crystal  case  functional  remark  indium-115 quadrupolar coupling C_Q [MHz]  electric field gradient asymmetry parameter
low-density amorphous structure of InGaZnO₄ at 4.75 grams per cubic centimetre  In atom (bonded to 5 O; to 6 O without the defect; 2.68 Å from the defect) at an O vacancy (charge +2; the missing O was bonded to 2 In, 1 Ga and 1 Zn; nearest metals Ga at 2.1 Å, In at 2.2 Å, In at 2.7 Å, Zn at 2.9 Å and Ga at 3.1 Å)  DFT-r2SCAN  such values missed their lab check, which had only other elements; a learned potential made the glass; includes a lasting rearrangement of the glass  340  0.41